Q: What does DFT (r2SCAN) give for LaAuH (P4/nmm)?
A: The magnitude of C_Q(Au) is 63.3 MHz and the position of the highest-frequency peak in the gold NQR spectrum is 31.7 MHz.

Q: What does DFT (r2SCAN) give for CuAuSe3S (P21/m)?
A: The magnitude of C_Q(Au) is 340 MHz and the position of the highest-frequency peak in the gold NQR spectrum is 171 MHz.

Q: What does DFT (r2SCAN) give for Ba₆MgIn (I4/mmm, no. 139)?
A: The magnitude of C_Q(In) is 13.2 MHz and the position of the highest-frequency peak in the indium NQR spectrum is 2.20 MHz.

Q: What does DFT (r2SCAN) give for K3LuIr2O9 (P63/mmc)?
A: The magnitude of C_Q(Ir) is 86.3 MHz and the position of the highest-frequency peak in the iridium NQR spectrum is 43.2 MHz.

Q: What does DFT (r2SCAN) give for MgAuGa (Pnma, no. 62)?
A: The magnitude of C_Q(Au) is 269 MHz and the position of the highest-frequency peak in the gold NQR spectrum is 142 MHz.

Q: What does DFT (r2SCAN) give for TiPd₄Au (Cmme, no. 67)?
A: The magnitude of C_Q(Au) is 228 MHz and the position of the highest-frequency peak in the gold NQR spectrum is 119 MHz.

Task: estimate the r²SCAN+U result for Sr₄Fe₃IrO₁₂ (P4/m, no. 83).
Answer: magnitude of C_Q(Ir) 60.8 MHz and position of the highest-frequency peak in the iridium NQR spectrum 30.4 MHz

Q: What does DFT (r2SCAN) give for La₂Ag₃AuGa₄ (P4̄m2, no. 115)?
A: The magnitude of C_Q(Au) is 68.6 MHz and the position of the highest-frequency peak in the gold NQR spectrum is 34.3 MHz.